Calculated properties

compound	space group	case	functional	result
W2Fe3Sb	P63/mmc	-	GGA-PBEsol	mean density of states in a window of roughly ±0.4 eV centred on E_F 1.170 states/eV per atom; spin polarization near the Fermi level -37.57 %; largest on-site spin moment 1.359 μ_B; magnetocrystalline anisotropy energy (positive for an easy axis) -0.668 meV per atom; MAE per unit volume (positive for easy-axis anisotropy) -7.981 MJ/m³; orbital magnetic moment μ_L of the most magnetic species 0.078 μ_B
Hf2Zr2Se7Te	Cm	-	TM	mean density of states in a window of roughly ±0.4 eV centred on E_F 0.154 states/eV per atom
Ti2CoRuGe2	Pmc21	-	r²SCAN+rVV10	mean density of states in a window of roughly ±0.4 eV centred on E_F 0.644 states/eV per atom
Mg2Pt10As3P	C2	on the lattice of Mg2Ni10As3P	r2SCAN meta-GGA	mean density of states in a window of roughly ±0.4 eV centred on E_F 0.323 states/eV per atom
Cr4AgZnS8	F-43m	-	GGA-PBEsol	mean density of states in a window of roughly ±0.4 eV centred on E_F 0.357 states/eV per atom; spin polarization near the Fermi level 87.90 %; modulus of rigidity (Hill average) 29.85 GPa; modulus of elasticity (Hill average) 81.27 GPa; stiffness matrix element C11 130.1 GPa; stiffness matrix element C12 81.50 GPa
Fe3PtPdNi7	Pmmm	-	r2SCAN meta-GGA	mean density of states in a window of roughly ±0.4 eV centred on E_F 0.678 states/eV per atom; spin polarization near the Fermi level -55.44 %; largest on-site spin moment 3.265 μ_B
HfV	Pm-3m	spins up-up-down-down	OFR2	mean density of states in a window of roughly ±0.4 eV centred on E_F 0.814 states/eV per atom; largest on-site spin moment 2.025 μ_B
Ni8N	P42/mnm	-	GGA-PBEsol	mean density of states in a window of roughly ±0.4 eV centred on E_F 1.388 states/eV per atom; spin polarization near the Fermi level -35.62 %; largest on-site spin moment 0.521 μ_B
TaNb2Mo8	C2/m	+2% biaxial strain in the (001) plane, other dimensions held	r2SCAN meta-GGA	mean density of states in a window of roughly ±0.4 eV centred on E_F 0.510 states/eV per atom; direction-averaged in-plane stress σ_ip (positive for tension) 10.00 GPa
Na6CrS4	P63mc	-	GGA-PBEsol	mean density of states in a window of roughly ±0.4 eV centred on E_F 0.348 states/eV per atom; spin polarization near the Fermi level 99.95 %; largest on-site spin moment 3.304 μ_B
NbW	P4/mmm	-	GGA-PBEsol	mean density of states in a window of roughly ±0.4 eV centred on E_F 0.680 states/eV per atom; relative energy vs. Fd-3m ordering 17.68 meV per atom
Hf2MnNi3	R-3m	spins tetrahedral	DFT-LDA	mean density of states in a window of roughly ±0.4 eV centred on E_F 1.101 states/eV per atom; largest on-site spin moment 1.467 μ_B
Fe2Pd9Bi	I4/mmm	I4/mmm order with 56% unlike pairs	r2SCAN meta-GGA	mean density of states in a window of roughly ±0.4 eV centred on E_F 0.658 states/eV per atom; spin polarization near the Fermi level -37.26 %; largest on-site spin moment 3.650 μ_B; relative energy vs. P4/mmm ordering 10.45 meV per atom
Ti3B2O	C2/m	-	GGA-PBEsol	mean density of states in a window of roughly ±0.4 eV centred on E_F 0.293 states/eV per atom; modulus of rigidity (Hill average) 116.7 GPa; modulus of elasticity (Hill average) 295.0 GPa; Hill-averaged Poisson ratio 0.264; longitudinal wave speed c_L in a polycrystal 8.734 km/s; transverse sound velocity v_t of the polycrystalline aggregate 4.949 km/s
Ti3V3CN5	P3m1	-	GGA-PBEsol	mean density of states in a window of roughly ±0.4 eV centred on E_F 0.579 states/eV per atom
FeCo9Pt2	P3m1	+3% biaxial strain in the (11-20) plane	GGA-PBEsol	mean density of states in a window of roughly ±0.4 eV centred on E_F 0.989 states/eV per atom; spin polarization near the Fermi level -59.55 %; largest on-site spin moment 2.735 μ_B; E_strain 26.22 meV per atom; direction-averaged in-plane stress σ_ip (positive for tension) 11.71 GPa